Cu2CdSiSe3Te(010) (space group Cm), film 8.2 angstroms in thickness; HSEsol; CBM depth below vacuum 3.9 eV
Sr3V2O8 (space group C2), (100) surface, 8.7 Å film; BLYP; CBM depth below vacuum 2.2 eV
W2S3Te, Se substituting for S (site 2 of 3) in a sheet, 8.33% Se; HISS (remark: doubtful); CBM depth below vacuum 4.2 eV
Cu2CdGeSTe3(010) (space group Cm), film 12.7 angstroms in thickness; BEEF-vdW; CBM depth below vacuum 4.7 eV
Mg2V2O7 (space group C2/m), (110) surface, 10.1 Å film; PBEsol; CBM depth below vacuum 4.6 eV
CdS(11-20) (space group R3m), film 10.3 angstroms in thickness; LDA; CBM depth below vacuum 4.6 eV; vs measured: CdS (P63mc): electron affinity = 4.5 eV (approximate value)
ordered Mg0.5Zn0.5Sn2O3, neutral zinc antisite on the tin site (site 2 of 4) in a sheet, 36-atom simulation cell; r2SCAN (remark: doubtful); CBM depth below vacuum 2.6 eV
Hf2TiS6, sheet; LDA; CBM depth below vacuum 5.7 eV